RuPbO3 (Pm-3m, cubic) by DFT-LDA -> DOS near E_F (about ±0.2 eV) 0.710 states/eV per atom, spin polarization near E_F 1.95 %, maximum site-projected spin moment 0.772 Bohr magnetons
NiFeAg2O4 (C2/c, monoclinic) by PBE+U -> heat of formation -0.9 eV atom⁻¹
AgCo3 (Pmmm, orthorhombic), ε_biax = -3% in the (001) plane by PET-OMat-S (machine-learned potential) -> strain energy per atom 15.60 meV atom⁻¹, mean in-plane normal stress in the tension-positive convention -6.404 GPa
CuNiCo2 (Pmm2, orthorhombic), ε_biax = -3.6% in the (001) plane by EAM (force field) -> strain energy per atom 26.74 meV atom⁻¹, mean in-plane normal stress in the tension-positive convention -10.86 GPa